Simulation summary

We ran HSE06 on F on O's site next to Ga on Zr's site in monoclinic ZrO2 (P21/c) (charge +1, spin 1/2, on the O site with 3 Zr at a mean 2.09 Å, about C1 symmetry, nucleus: O with 1 Ga at 2.12 Å and 2 Zr at 2.30 to 2.33 Å, with the most spin) (remark: a lower, rearranged state exists) and found that its smallest-magnitude principal value of the ¹⁷O hyperfine tensor is 79.9 MHz, its principal component of A(¹⁷O) with the second-largest magnitude is 82.2 MHz, its ¹⁷O A-tensor eigenvalue of largest magnitude is -310 MHz and its core contribution to the ¹⁷O Fermi contact term is 112 MHz. We ran HSE06 on O-site C neighboring Al-site Zn in sapphire (Al2O3) (charge +2, spin 1/2, about C1 symmetry, nucleus: O with 1 C at 1.41 Å and 2 Al at 1.88 to 1.98 Å, 1.41 Å from the atom with the most spin) and found that its smallest-magnitude principal value of the ¹⁷O hyperfine tensor is 4.54 MHz, its principal component of A(¹⁷O) with the second-largest magnitude is 5.94 MHz, its ¹⁷O A-tensor eigenvalue of largest magnitude is -41.3 MHz and its core contribution to the ¹⁷O Fermi contact term is 10.9 MHz. When F on O's site next to Mg on Hf's site in HfO2 (Pca21) (charge 0, spin 1/2, on the O site with 3 Hf at a mean 2.10 Å, about C1 symmetry, nucleus: O with 3 Hf at 2.05 to 2.14 Å, 2.76 Å from the atom with the most spin) is calculated with HSE06 (remark: this charge is never the stable one; the electron may be partly the host's own), the smallest-magnitude principal value of the ¹⁷O hyperfine tensor is -1.23 MHz, the principal component of A(¹⁷O) with the second-largest magnitude is -1.33 MHz, the ¹⁷O A-tensor eigenvalue of largest magnitude is -14.1 MHz and the core contribution to the ¹⁷O Fermi contact term is 3.31 MHz. We ran HSE06 on Hf-site Y neighboring H in an interstitial position in hafnon (HfSiO4) (charge +1, spin 1/2, about C1 symmetry, nucleus: O with 1 Si at 1.66 Å and 2 Hf at 2.20 to 2.26 Å, 2.43 Å from the atom with the most spin) and found that its smallest-magnitude principal value of the ¹⁷O hyperfine tensor is 7.59 MHz, its principal component of A(¹⁷O) with the second-largest magnitude is 8.71 MHz, its ¹⁷O A-tensor eigenvalue of largest magnitude is -137 MHz and its core contribution to the ¹⁷O Fermi contact term is 40.7 MHz. We ran HSE06 on Au on Hf's site in HfZrO4 (Pc) (polar orthorhombic phase, Hf and Zr in alternate (001) planes, charge -2, spin 1/2, about C1 symmetry, nucleus: O with 1 Hf at 2.14 Å, 2 Zr at 2.15 to 2.23 Å and 1 Au at 2.24 Å, 2.24 Å from the atom with the most spin) and found that its smallest-magnitude principal value of the ¹⁷O hyperfine tensor is -39.0 MHz, its principal component of A(¹⁷O) with the second-largest magnitude is -39.1 MHz, its ¹⁷O A-tensor eigenvalue of largest magnitude is -83.9 MHz and its core contribution to the ¹⁷O Fermi contact term is 12.0 MHz. We ran HSE06 on Mg-site Nb in MgO (Fm-3m) (charge +2, spin 1/2, about D4h symmetry, nucleus: O with 6 Mg at 2.05 to 2.12 Å, 4.7 Å from the atom with the most spin, mean of 8 alike) and found that its smallest-magnitude principal value of the ¹⁷O hyperfine tensor is -0.44 MHz, its principal component of A(¹⁷O) with the second-largest magnitude is -0.46 MHz, its ¹⁷O A-tensor eigenvalue of largest magnitude is -1.16 MHz and its core contribution to the ¹⁷O Fermi contact term is 0.10 MHz.